First-principles data

We ran HSE06 hybrid DFT on Hf migration by the interstitial mechanism in CaF2 (space group Fm-3m) (path: the lowest for long-range travel, charge +2) (remark: a rival form or path lies close; the supercell may bias an open shell's anisotropy; not checked against measurements) and found that its lowest principal value of the migration dipole tensor, P<sub>saddle</sub> − ⟨P<sub>ground</sub>⟩ with the ground state averaged over its orientations (positive when it dilates the lattice) is -0.6 eV, its intermediate principal component of the activation elastic dipole, saddle point minus orientation-averaged ground state (positive if it expands the crystal) is 9.2 eV and its highest principal value of the activation elastic dipole tensor (saddle point minus orientation-averaged ground state, positive for expansion) is 13.0 eV.
We ran HSE06 on r²SCAN geometries on an O atom (neighbours Ga at 1.84 Å (which has 4 O), Ga at 1.87 Å (3 O), Zn at 1.95 Å (4 O); 2.62 Å from the defect) at an O vacancy holding two H (charge 0; as two H on metals; the missing O was bonded to 2 Ga and 1 Zn; nearest metals Ga at 1.7 Å, Ga at 1.9 Å, Zn at 2.0 Å, Zn at 3.0 Å and Ga at 3.1 Å) in amorphous Ga-Zn-O with Ga:Zn = 2:1 (remark: such values missed their lab check; a learned potential made the glass) and found that its C_Q(¹⁷O) is 5.31 MHz and its asymmetry η<sub>Q</sub> of the quadrupole coupling tensor is 0.70.
We ran r²SCAN molecular dynamics on one impact of a neutral 25 eV Xe atom on bare Cu(111) (incident along the normal, aimed at a point 0.1 Å from the highest Cu atom, on a line that passes 0.10 Å from Cu at the top and 1.36 Å from Cu 2.1 Å below the top, slab at 0 K) (remark: one trajectory, not a mean) and found that its E<sub>kin</sub> of the remaining atoms at the final time step (616 fs) is 3.10 eV, its rise in the system's potential energy when the run ends at 616 fs is 4.90 eV and its energy dissipated by the damping representing the surrounding solid by the end of the 616 fs run is 14.93 eV.
We ran r2SCAN meta-GGA on an O atom (bonded to 4 Zn; 3.30 Å from the defect) at interstitial H (charge -1; as H on metal; nearest metals Ga at 1.6 Å, Ga at 2.5 Å, Zn at 2.7 Å, Ga at 2.8 Å and Zn at 3.0 Å) in amorphous Ga-Zn-O with Ga:Zn = 1:1 (remark: such values missed their lab check; a learned potential made the glass; usually not the lowest form at this charge; includes a lasting rearrangement of the glass) and found that its C_Q(¹⁷O) is 1.66 MHz and its asymmetry η<sub>Q</sub> of the quadrupole coupling tensor is 0.86.
When the reaction cyclo[C(CH2C)CHCHCHCH]* → CHCHCHCHCCH2C* on Ir(100) is calculated with optB88-vdW//rev-vdW-DF2 (remark: not checked against measurements), the reaction energy with each species adsorbed separately is 0.49 eV.
We ran binary-encounter-Bethe (BEB) theory on G0W0 levels//ωB97X-D3(BJ) on gaseous OsO4 (name: osmium tetroxide) (remark: not checked against measurements) and found that its k<sub>iz</sub> (Maxwellian, T<sub>e</sub> = 2 eV) is 6.6e-17 m³/s, its k<sub>iz</sub> (Maxwellian, T<sub>e</sub> = 3 eV) is 8.4e-16 m³/s, its k<sub>iz</sub> (Maxwellian, T<sub>e</sub> = 5 eV) is 7.7e-15 m³/s and its k<sub>iz</sub> (Maxwellian, T<sub>e</sub> = 10 eV) is 5.1e-14 m³/s.
We ran HSE06 on r²SCAN+rVV10 geometries on Zn-substituted polar orthorhombic Hf<sub>0.5</sub>Zr<sub>0.5</sub>O<sub>2</sub> with Zn on 3.12% of cation sites and 1.56% of the O sites vacant to compensate it (biaxially strained (+2%) (111) film, single Zr<sub>16</sub>Hf<sub>15</sub>ZnO<sub>63</sub> SQS, coherent polarization reversal through the tetragonal structure) (remark: not checked against measurements; the tetragonal structure is distorted) and found that its polarization switching barrier is 31.8 meV per formula unit.
When the aqueous oxidation of the Si-H bond of SiH(OH)2-H by HO2⁻ (3 further explicit waters, etchant at 1 mol/L, multistep oxidation) is calculated with ωB97M-V/C-PCM//B3LYP-D4 (remark: this method missed its lab check; probably too high, as this functional overestimates saddles with a long O-O bond), the Gibbs free energy change from the separate reactants to transition state 2 (O–H bond formation, Si–H and O–O bond rupture, H transfer) at 25 °C is 43.5 kJ/mol.
When the aqueous cleavage of the Si-N bond of Si(NH2)2(OH)-NH2 (a cluster model of silicon nitride) by F⁻ (3 further explicit waters, etchant at 1 mol/L, associative path) is calculated with DLPNO-CCSD(T)/CBS//B3LYP-D4 plus ωB97M-V/SMD solvation (remark: this method missed its lab check), the Int3 adduct free energy vs. free reactants (25 °C) is 37.1 kJ/mol.
When the O atom (of those within 4 Å) whose 1s level changes most at an O vacancy (charge 0) in non-crystalline In–Ga–Zn oxide with [In]:[Ga]:[Zn] = 4:1:1 is calculated with r²SCAN with half a core hole (remark: such values missed their lab check; a learned potential made the glass; some sites may ionize in a larger cell; some sites aren't minima in HSE06; some sites include a lasting rearrangement of the glass), the site-averaged O K-edge onset shift ΔE<sub>onset</sub> (25 sites, relative to the same atom in the defect-free cell) is -0.43 eV, the displacement of the oxygen K-edge absorption threshold energy from the same atom's defect-free value, minimum over 25 sites is -1.22 eV, the shift of the O K-edge absorption threshold with respect to the same atom in the absence of the defect, maximum across 25 sites is 0.43 eV, the SD (1σ) of the shift in O K-edge XANES onset energy over 25 sites is 0.38 eV, the chemical shift of the O K-edge NEXAFS onset from the same atom's defect-free value, mean across the 4 sites with 2 In and 1 Ga in the first coordination shell is -0.33 eV and the chemical shift of the O K-edge NEXAFS onset from the same atom's defect-free value, mean across the 3 sites with 2 In and 1 Zn in the first coordination shell is -0.63 eV.
We ran PBEsol on HSE06 geometries on Na<sub>Zn</sub>-S<sub>O</sub> in zinc oxide (charge 0, spin 1/2, about C3v symmetry, nucleus: O with 4 Zn at 1.96 to 1.98 Å, 3.21 Å from the atom with the most spin, mean of 3 alike) (remark: this charge is never the stable one; not a gapped ground state in this method; the sign means little, as η is near 1) and found that its ¹⁷O C<sub>Q</sub> is -0.72 MHz.
We ran rev-vdW-DF2 on the band of the antisymmetric Hf-Cl stretch of Cl bonded to Hf (one mode per cell) at the reacting site after the step HfCl4 → HfCl3* + Cl* on clean (001) facet of m-WO<sub>3</sub> (supercell cross-section 1.1 nm²) (remark: such values missed their lab check in r2SCAN+rVV10; the product may have lower forms) and found that its harmonic frequency ω is 389 cm⁻¹.
When the reaction PH3(g) → PH2* + H* (dissociative adsorption) at the two atoms of one dimer (bare As and bare As) on adsorbate-free InAs(001)-β2(2×4) (upper dimer, 2.96 nm² supercell) is calculated with RPBE//r²SCAN+rVV10 (remark: not checked against measurements), the precursor-state adsorption energy before reaction (negative = bound) is -0.09 eV and the reaction energy relative to the separated reactants is 0.60 eV.
We ran rev-vdW-DF2 on the dissociation of adsorbed SiH<sub>3</sub>CH<sub>3</sub> into adsorbed CH<sub>3</sub> and SiH<sub>3</sub> on the Co/Si-terminated CoSi(100) surface bearing 3.4 CO per nm² (cell cross-section 1.17 nm^2) (remark: this method missed its lab check on clean surfaces' barriers; the clean surface was searched harder than the layer; the clean surface's value is doubtful) and found that its TS energy shift, covered minus clean surface, gas-referenced is -0.01 eV.
When H_i in a-In-Sn-Zn-O (In:Sn:Zn = 1:1:1) is calculated with HSE06 hybrid DFT (remark: a learned potential made the glass; not checked against measurements; leaves out levels buried in the valence band; some of its traps are shallow in r2SCAN, and may ionise in a larger cell), the standard deviation of the occupied single-particle (Kohn-Sham) defect level across sites, hydroxyl beside two trapped electrons, q = -1 is 0.44 eV.
When the Al(C<sub>2</sub>H<sub>5</sub>)<sub>2</sub> + NiCl<sub>2</sub> → Al(C<sub>2</sub>H<sub>5</sub>)<sub>2</sub>Cl + NiCl reaction with all species adsorbed on Al-terminated NiAl(100) is calculated with harmonic transition-state theory on optB88-vdW//rev-vdW-DF2 (remark: the same calculation in rev-vdW-DF2 missed its lab check on barriers), the log10 of the forward rate coefficient in s⁻¹ per surface site at 200 °C, for unit coverages of the reactants is 6.6, the log10 of the forward rate coefficient in s⁻¹ per surface site at 300 °C, for unit coverages of the reactants is 7.6, the log10 of the forward rate coefficient in s⁻¹ per surface site at 400 °C, for unit coverages of the reactants is 8.3 and the log10 of the reverse reaction rate per site in s⁻¹ at unit coverages and 300 °C is 8.1.
We ran BEEF-vdW on rev-vdW-DF2 geometries on an ordered monolayer of the amine C4H11N (R-NH2 → RNH2*, R = butyl) on pristine (111) facet of Ni (coverage 5.5 molecules nm⁻², 2 per surface cell) (remark: not checked against measurements) and found that its reaction energy per molecule relative to the uncoated surface and gas-phase molecules (negative = favorable) is -0.55 eV and its work function of the surface without the monolayer is 5.28 eV.
We ran r²SCAN on HSE06 geometries on Mg on C's site next to a vacancy of C in C (space group Fd-3m) (charge -2, spin 1, about D3d symmetry, nucleus: C with 4 C at 1.53 to 1.55 Å, 2.42 Å from the atom with the most spin, mean of 12 alike) and found that its spin density integrated over the atom's Voronoi cell is 0.017 electrons.
We ran HISS on a vacancy of As in zinc-blende AlAs (space group F-43m) (net spin 1 μB at charge 0 and 0 μB at charge -1) (remark: one charge is never the lowest (negative U); such values missed their lab check) and found that its E<sub>rel</sub> (q = 0, from the q = -1 geometry) is 0.57 eV, its Huang–Rhys factor in charge state 0, starting from the geometry of charge state -1 is 34, its effective phonon energy ħΩ in charge state 0, along the 0/-1 configuration coordinate is 16 meV, its E<sub>rel</sub> (q = -1, from the q = 0 geometry) is 0.64 eV, its Huang–Rhys factor in charge state -1, starting from the geometry of charge state 0 is 29 and its effective phonon energy ħΩ in charge state -1, along the 0/-1 configuration coordinate is 22 meV.
When the reactant complex of the gas-phase protolysis Ru(acac)2(CO)2 + HCOOH → Ru(HCOO)(acac)(CO)2 + Hacac (singlet; Hacac: acetylacetone (enol), acac: acetylacetonate) is calculated with r²SCAN-D4//ωB97X-D3(BJ) (remark: not checked against measurements), the ΔH_298 with respect to the isolated reactants is -48.5 kJ/mol.
When an O atom (bonded to 3 In at 2.13 to 2.26 Å) in amorphous In2O3 (defect-free, quenched sample 5) is calculated with LAK on r²SCAN geometries (remark: such values missed their lab check; a learned potential made the glass; the sign means little, as η is near 1), the C_Q(¹⁷O) is 2.73 MHz.
When an O<sub>i</sub> center in aluminum nitride (total spin moment of 0 μB in the 0 charge state and 1 μB in the -1 charge state) is calculated with DD-r²SCAN + one-dimensional multiphonon theory with HSE06 coupling (remark: one charge is never the lowest (negative U); the carrier changes its orbital on the way; one vibration describes it poorly; other routes probably dominate; such values missed their lab check badly, and real capture can be far faster), the hole capture cross section by direct multiphonon emission at 300 K for the defect in charge state -1 is 4e-20 cm².
When an m-HfO<sub>2</sub> (111) slab in vacuum (P21/c, 6 cation layers) (bare, doped with 1 La for Hf and 1 interstitial H per 49 Å² cell, dopants in the middle layers) is calculated with LDA on r²SCAN+rVV10 geometries (remark: not checked against measurements), the solution energy relative to hexagonal La<sub>2</sub>O<sub>3</sub>, H<sub>2</sub>O and monoclinic HfO<sub>2</sub> is 0.619 eV per La and the magnitude of the change in the vacuum-level step ΔE<sub>vac</sub> due to doping is 0.04 eV.
We ran HSE06 on r²SCAN geometries on cubic BN (F-43m) doped with Si on 1.56% of the N sites (1.3×10²¹ cm⁻³) (periodically repeated neutral impurity with 3m point symmetry, at the pure host's r2SCAN lattice constants, SOC not included) (remark: not checked against measurements; another form is close in energy, and other methods may prefer it) and found that its calculated lowest maj.-spin in-gap IB mean energy, E − E<sub>VBM</sub> is 1.22 eV, its calculated minimum energy of the lowest spin-majority impurity band in the band gap, measured from the valence band maximum is 1.00 eV, its calculated lowest spin-majority gap impurity band, upper edge above the VBM is 1.58 eV, its filling fraction of the lowest in-gap impurity band in the majority spin channel is 100 %, its Si-projected weight of the lowest spin-majority gap impurity band is 26 % and its projection onto Si's neighbours of the lowest-lying spin-majority in-gap impurity band is 32 %.
We ran HSE06 hybrid DFT on F<sub>O</sub>-Ga<sub>Zr</sub> in monoclinic zirconia (charge +1, spin 1/2, on the O site with 3 Zr at a mean 2.09 Å, about C1 symmetry, nucleus: F with 2 Zr at 2.10 to 2.12 Å and 1 Ga at 2.40 Å, part of the defect, 2.78 Å from the atom with the most spin) (remark: a lower, rearranged state exists) and found that its spin density integrated over the atom's Voronoi cell is 0.000 electrons and its l = 1 component of the spin population in the atom's PAW sphere is 0.001 electrons.
We ran rev-vdW-DF2 on the band of the bend of CH bonded to two C (mixed with the skeletal bend at C bonded to two C and Si; the 8th highest in wavenumber of 9 such; one mode per cell) at the reacting site after the step Si-H* + SiPh(OMe)3 → Si-SiPh(OMe)2* + MeOH on H-terminated Si(100)-(2×1) (one H per dimer atom) (supercell cross-section 1.2 nm²) (remark: the product may have lower forms) and found that its harmonic frequency ω is 730 cm⁻¹.
We ran r²SCAN-D4/SMD//B3LYP-D4 on Sn–O bond scission in Sn(OH)<sub>3</sub>-OSn(OH)<sub>3</sub>, a molecular model of SnO<sub>2</sub>, via acidic hydrolysis with H<sub>3</sub>O⁺ in water (hydrolytic pathway, 1 M etchant, 6 added explicit waters) (remark: this method missed its lab check; the metal has fewer neighbors than in many solids, so may react far more easily than its film; the metal may hold too few waters; ωB97M-V's barriers on metals are below measured ones; forms with a further bridge, which can be much lower, were left out) and found that its Δ‡G at 25 °C (greatest increase from the reactants or any preceding local minimum) is 50.4 kJ/mol and its log10 of the pseudo-first-order Eyring rate constant per bond in s⁻¹ at 25 °C and 1 mol/L etchant is 4.0.
When an O atom (bonded to 2 In and 1 Ga; 3.27 Å from the defect) at an O vacancy holding one H (charge +1; as H on metal; the missing O was bonded to 2 In and 1 Ga; nearest metals Ga at 1.8 Å, In at 2.2 Å, In at 2.3 Å, In at 3.6 Å and Ga at 3.7 Å) in non-crystalline In–Ga–Zn oxide with [In]:[Ga]:[Zn] = 3:2:1 is calculated with LAK on r²SCAN geometries (remark: such values missed their lab check; a learned potential made the glass), the C_Q(¹⁷O) is 5.16 MHz.
When a Bi<sub>Si</sub> center in molybdenum disilicide (space group I4/mmm) (chemical potentials bounded by the elemental phases or spontaneous vacancy formation, competing compounds not considered) is calculated with RPBE on r²SCAN geometries (remark: not checked against measurements; may not be converged with the cell's size), the heat of solution of bulk bismuth at the Mo-rich limit is 3.28 eV and the heat of solution of bulk bismuth at the Si-rich limit is 3.97 eV.
We ran RPBE on r²SCAN geometries on substitutional Ga on the Hf site at the coherent (111) twin boundary with the mirror plane on the cation layer in hafnium nitride (space group Fm-3m) (remark: not checked against measurements) and found that its segregation energy at the site closest to the fault plane (negative = bound) is 0.358 eV and its segregation energy at the lowest-energy site near the fault (negative = bound) is -0.048 eV.
We ran r2SCAN meta-GGA on Be at the Σ3 (111)[1-10] symmetric tilt grain boundary in bcc Mo (one solute atom per 0.69 nm²) (remark: this method missed its lab check) and found that its segregation energy at the most stable site, relative to a substitutional site in bulk Mo (negative = favorable segregation) is -1.39 eV.
We ran LAK on r²SCAN geometries on an O atom (bonded to 2 Ga and 2 Zn at 1.91 to 2.19 Å) in non-crystalline In–Ga–Zn oxide with [In]:[Ga]:[Zn] = 1:3:6 (defect-free quenched configuration #5) (remark: such values missed their lab check; a learned potential made the glass) and found that its C_Q(¹⁷O) is 3.54 MHz.